{"formula": "perovskite BaTiO3 with 4 Nd for Ba and 4 Al for Ti in 8 formula units", "case": "one quasi-random cell, stress-free, space group Cc", "xc": "r²SCAN+rVV10", "remark": "not checked against measurements", "average bond length dav of Ba [Å]": 2.781, "shortest Ba–X bond (X = any bonded atom) [Å]": 2.684, "ECN of Ba": 11.6, "maximum deviation of barium from its ideal crystallographic position [Å]": 0.06, "average bond length dav of Nd [Å]": 2.640, "shortest Nd–X bond (X = any bonded atom) [Å]": 2.523}
{"formula": "gas-phase abstraction from the hafnium complex Hf(N(CH3)2)4 by OH, yielding Hf(CH3NCH2)(N(CH3)2)3 and H2O", "xc": "r²SCAN-D4//ωB97X-D3(BJ)", "remark": "the same calculation in ωB97M-V missed its lab check on transition metals' reaction enthalpies", "enthalpy of reaction at 298 K [kJ/mol]": -123.6}
{"formula": "C", "sg": "Fd-3m", "case": "substitutional I impurity, optimal growth conditions for doping, I at -1.06 eV and C at 0.12 eV on a chemical-potential scale where the pure elements are 0", "xc": "r²SCAN with HSE06 band edges", "remark": "an unsure finite-size correction; not checked against measurements", "formation energy at the VBM for charge state +3 [eV]": 19.15, "formation energy at the VBM for charge state +2 [eV]": 19.93}
{"formula": "aqueous-phase Si–N bond breaking by H3PO4 in silicon nitride modeled by the Si(NH2)3-NH2 cluster", "case": "microsolvated by 2 extra waters, 1 mol/L etchant, associative route", "xc": "PBE0-D3(BJ)/SMD//B3LYP-D4", "remark": "this method missed its lab check; the change with temperature is unreliable; ωB97M-V's Si-N barriers are far below those from measured etch rates", "log10 of the per-bond transition state theory rate in s⁻¹ at 80 °C in 1 M etchant": 5.7, "log10 of the per-bond transition state theory rate in s⁻¹ at 160 °C in 1 M etchant": 7.4}
{"formula": "Ru", "sg": "P63/mmc", "case": "randomly distributed Rh_Ru substitutional defects, N_defects/N_sites = 25.0/100", "xc": "DFT-PBEsol", "d_min(Rh–Rh) [Å]": 2.62, "shortest Rh–Ru distance [Å]": 2.60, "d_min(Ru–Ru) [Å]": 2.58}
{"formula": "hydroxyl-terminated α-Al2O3(0001), 15.3 bridging OH per nm²", "case": "reaction O-AlEt2* + O3 → O-AlEt(CH2CH2-OOOH)* (oxidant's insertion; following O-H* + AlEt3 → O-AlEt2* + C2H6; the grafted Al is bonded to one O and one OH of the surface), cell cross-section 1.37 nm² parallel to the surface", "xc": "transition-state theory on rev-vdW-DF2//r²SCAN+rVV10", "remark": "not checked against measurements; a barrierless path may exist; a lower path may exist; its electronic state is in doubt; one determinant describes ozone poorly", "common logarithm of the rate constant in s⁻¹ for the adsorbed reactant to cross the barrier at 100 °C": 10.0, "common logarithm of the rate constant in s⁻¹ for the adsorbed reactant to cross the barrier at 200 °C": 10.3, "common logarithm of the rate constant in s⁻¹ for the adsorbed reactant to cross the barrier at 300 °C": 10.6, "common logarithm of the rate constant in s⁻¹ for the adsorbed reactant to cross the barrier at 400 °C": 10.8}
{"formula": "cassiterite (SnO2)", "case": "Cd-for-Sn substitution, net magnetization 1 μB (q = -1), 0 μB (q = -2)", "xc": "DFT-r2SCAN", "remark": "this method missed its lab check", "(-/2-) thermodynamic transition level above the valence band edge [eV]": 0.83, "(-/2-) thermodynamic transition level below the conduction band edge [eV]": 0.95}
{"formula": "non-crystalline Si3N4 with surface concentrations [NH2] = 4.3 nm⁻² and [NH] = 4.3 nm⁻²", "case": "etch step (*N)2(*NH)SiF + HCl(g) → (*N)2SiClF···*NH2 (HCl adding across the Si-N back bond (to *NH)), initial Si coordination: F 1.61, N 1.70, N 1.78, N 1.82 Å, cell area 1.16 nm²", "xc": "HSE06-D3(BJ)//r²SCAN+rVV10", "remark": "r2SCAN+rVV10 missed its lab check on barriers; a barrierless path may exist; a higher saddle may lie on the way; a proton is already shared or passed in the adsorbed state; its edge-sharing tetrahedra may be unusually reactive; one patch of a glass that a learned potential made; one site of one small amorphous model; other bonds change too; the surface is metastable, as it has a lower form", "energy barrier from the adsorbed reactants to the transition state [eV]": 1.40}
{"formula": "4H-SiC", "case": "S-for-C substitution paired with antisite Si on the C sublattice, 4H phase, q = +2, C lattice site with 4 C–Si distances of 1.89 Å", "xc": "DFT-r2SCAN", "remark": "such values missed their lab check", "initial-state C 1s core-level shift ΔEB with respect to the perfect crystal for the atom at 2.8 Å from the defect centre [eV]": 0.91, "initial-state C 1s BE shift vs. the perfect crystal (avg. of 2 atoms, 3.5 Å from defect center) [eV]": 0.95, "mean C 1s BE shift vs. defect-free bulk in the initial-state approximation (2 atoms 4.1 Å from the defect centre, lower-valued of 2 groups at this distance) [eV]": 0.58, "carbon 1s initial-state chemical shift in binding energy, referenced to the perfect lattice and averaged over the 4 atoms in the higher-valued of 2 distinct sets lying 4.1 Å from the centre of the defect [eV]": 0.90, "initial-state C 1s core-level shift ΔEB with respect to the perfect crystal for the atom at 4.6 Å from the defect centre [eV]": 0.73}
{"formula": "the aqueous cleavage of the Al-N bond of Al(NH2)2(NH3)-NHAl(NH2)2(NH3) (a cluster model of AlN) by water", "case": "3 further explicit waters, in pure water, hydrolysis", "xc": "LC-ωPBE-D3(BJ)/SMD//B3LYP-D4", "remark": "this method missed its lab check; includes the metal's uptake of water; the metal may hold too few waters; forms with a further bridge, which can be much lower, were left out", "ΔG(separated reactants → reactant complex) at 25 °C [kJ/mol]": -206.9, "G(TS) − ΣG(isolated reactants) for Al–N bond cleavage at 25 °C [kJ/mol]": -171.4, "ΔG of the product complex vs. separated reactants (25 °C) [kJ/mol]": -218.4}
{"formula": "reaction Rh(C2H4)2(Cp)* → Rh(cyclo[CCHCHCHCH])(C2H4)2* + H* on Rh(211) precovered with 7.3 CO per nm²", "case": "1.78 nm² of surface per periodic cell", "xc": "harmonic transition-state theory on RPBE//rev-vdW-DF2", "remark": "may be too fast, as any rise to the separated fragments isn't counted", "log10 γ (reaction probability per gas-phase collision with the surface, no blocking by the layer, 300 °C)": -33.6}
{"formula": "cyclic CCH(O)CH2CH2CCHCH2CH2 adsorbed on the Ir(100) surface", "xc": "r²SCAN+rVV10//rev-vdW-DF2", "remark": "the same calculation in rev-vdW-DF2 missed its lab check; some starts fell apart, so it may be short-lived", "formation energy (gas-phase references: H2O, CH4, H2) [eV]": 6.50}
{"formula": "vacuum-separated ZrO2 (112) slab containing 8 cation planes and constructed from the tetragonal structure (space group P42/nmc)", "case": "indexed in a 3.6 × 3.6 × 5.2 Å basis, double-sided HCl adsorption, 3 per side per 37 Å² cell", "xc": "r²SCAN+rVV10", "remark": "not checked against measurements; the bare film is only metastable; it may have no barrier to the lower form; sensitive to the arrangement of H; only metastable", "IE shift vs. bare film (from bulk Ev, avg. of both faces) [eV]": 1.70}
{"formula": "amorphous Ga-Zn-O with Ga:Zn = 2:1", "case": "O atom (bonded to 3 Ga; 3.70 Å from the defect) at an O vacancy holding one H (charge -1; as H on metal; the missing O was bonded to 2 Ga and 1 Zn; nearest metals Ga at 1.6 Å, Zn at 1.8 Å, Ga at 3.1 Å, Zn at 3.4 Å and Ga at 3.5 Å)", "xc": "HSE06 on r²SCAN geometries", "remark": "such values missed their lab check; a learned potential made the glass; metals trap two of the electrons", "¹⁷O C_Q [MHz]": 5.17}
{"formula": "polar o-phase (Pca21) Hf0.5Zr0.5O2 (101) film with 8 layers of metal ions and vacuum on both sides", "case": "polar axis: c, ordering: alternate Hf and Zr planes, adsorbate loading per face: 1 HCl per 37 Å²", "xc": "PBEsol on r²SCAN+rVV10 geometries", "remark": "not checked against measurements; it may have no barrier to the lower form; sensitive to the arrangement of H; only metastable", "electron potential energy in vacuum outside the positive polar surface minus that outside the negative one [eV]": -1.75}
{"formula": "zinc-blende GaP", "sg": "F-43m", "case": "O-for-P substitution paired with a vacant Ga site, charge -1, spin 1/2, about C1 symmetry, nucleus: Ga with 4 P at 2.36 to 2.41 Å, 5.58 Å from the atom with the most spin", "xc": "PBEsol on HSE06 geometries", "Voronoi spin population of the atom [electrons]": 0.028}
{"formula": "amorphous In-Zn-O with In:Zn = 1:5", "case": "O atom (bonded to 2 In and 2 Zn; 3.12 Å from the defect) at an O vacancy holding one H (charge +1; as H on metal; the missing O was bonded to 2 In and 1 Zn; nearest metals Zn at 2.0 Å, In at 2.1 Å, In at 2.5 Å, Zn at 2.8 Å and Zn at 3.2 Å)", "xc": "DFT-r2SCAN", "remark": "such values missed their lab check; a learned potential made the glass", "¹⁷O C_Q [MHz]": -2.42, "asymmetry ηQ of the quadrupole coupling tensor": 0.89}
{"formula": "aqueous oxidation of the SiH(OH)-Si back bond at an edge site of an H-capped Si10 cluster modelling silicon (100), by H2O2 with HCl", "case": "stepwise oxidation mechanism, with 3 additional explicit waters, etchant as a preformed complex at 1 M", "xc": "ωB97M-V/C-PCM//B3LYP-D4", "remark": "this method missed its lab check; in ωB97M-V/SMD it lies below a neighboring minimum, so is no barrier from that side", "Gibbs free energy of the first transition state (Si-O bond formation and H transfer) relative to the separated reactants at 25 °C [kJ/mol]": 41.8}
{"formula": "clean GaN(10-10) surface", "case": "F atom (bonded to Mo; F-Mo 1.82 Å; one of 2 alike) of intact adsorbed MoF6, coverage 1.01 × 10¹⁴ cm⁻²", "xc": "PBEsol ΔSCF on r²SCAN+rVV10 geometries", "remark": "its lab check passed, but had no case like this; less sure, as electrons probably drifted into a level that the hole pulls down", "F 1s BE (vs. E_vac of the adsorbate-free surface, one-point calibration to experiment) [eV]": 689.96}
{"formula": "cubic GaAs", "case": "Si-for-As substitution paired with a Sn-for-Ga substitution, charge 0, C3v symmetry, atom: the defect's Si, with 3 Ga and 1 Sn as neighbours", "xc": "DFT-r2SCAN", "Einstein frequency along the stiffest axis (all other atoms fixed) [cm^-1]": 360, "ν̃_E (intermediate-stiffness axis, all other atoms fixed) [cm^-1]": 360, "single-atom vibrational frequency in the softest direction with all other atoms frozen [cm^-1]": 340}
{"formula": "atom of zirconium in place of silicon at the coincidence boundary between Si-terminated (111) CoSi2 and Ta-terminated (0001) TaN of the WC structure type", "case": "solute coverage 1 atom per 0.86 nm², 7:12 coincidence cell, 10.9° rotation, TaN strained -2.2% and -2.2%", "xc": "DFT-r2SCAN", "remark": "not checked against measurements; an idealized interface, with no sites tried inside the TaN; the conductor would break within itself first", "E_seg^surf for solute left on TaN after separation (reference: substitutional site in bulk CoSi2, negative if bound) [eV]": 1.06}
{"formula": "TaN(100) (cubic, clean, distorted)", "case": "N atom (bonded to 2 C and Hf) of intact adsorbed Hf(NMe2)4, coverage 0.65 × 10¹⁴ cm⁻²", "xc": "r²SCAN on r²SCAN+rVV10 geometries", "remark": "the thin slab distorts; the surface is metastable, as it has a lower form", "Bader charge on N in the ground state [e]": -1.27}
{"formula": "amorphous In-Ga-O with In:Ga = 3:1", "case": "O atom (bonded to 4 In at 2.09 to 2.29 Å), defect-free, melt-quenched sample 5", "xc": "HSE06 on r²SCAN geometries", "remark": "such values missed their lab check; a learned potential made the glass", "¹⁷O C_Q [MHz]": -1.54}
{"formula": "amorphous Y2Si2O7", "case": "one H2O molecule, at one cell's lowest site, centred 2.49 Å from the nearest atom of the undisturbed glass, closest contact H to O 1.58 Å", "xc": "PBE0-D3(BJ) on r²SCAN+rVV10 geometries", "remark": "not checked against measurements; a learned potential made the glass; for the intact gas, which may also react with the glass", "ΔE_sol (free gas → dissolved state, negative if exothermic) [eV]": -1.62}